cubic Ca3CdO4 (space group No. 221)
functional: r2SCAN
mixing enthalpy with respect to Fm-3m CaO and Fm-3m CdO: -9.816 meV/atom

cubic CaCd3O4 (space group No. 221)
functional: LDA
remark: doubtful: it includes the strain energy of another functional's geometry
mixing enthalpy with respect to Fm-3m CaO and Fm-3m CdO: -14.8 meV/atom